crystal	symmetry	method	remark	energy of mixing from In3GaPAs3 and Al3GaPAs3 in the Pm structure [meV/atom]
Al5InGa2P2As6	#6	HSE06	doubtful: it includes the strain energy of another functional's geometry	3.795